Cu₂ZnO₄ (#88)
functional: r²SCAN
V_zz(Cu): -19.0 ×10²¹ V/m²
η of the EFG at Cu: 0.09
abs(C_Q) for Cu: 101 MHz
position of the highest-frequency peak in the copper NQR spectrum: 50.6 MHz
V_zz(Zn): -1.70 ×10²¹ V/m²
η of the EFG at Zn: 0.00

Ba₄BiSbO (#107)
functional: r²SCAN+rVV10
DOS effective mass m_d* of the conduction band: 0.29 mₑ
300 K effective density of conduction-band states N_C: 4e+18 cm^-3
energy distance from the lowest conduction band to the next: 0.29 eV
effective mass of holes: 0.34 mₑ
m*_DOS,h: 0.85 mₑ
300 K effective density of valence-band states N_V: 2e+19 cm^-3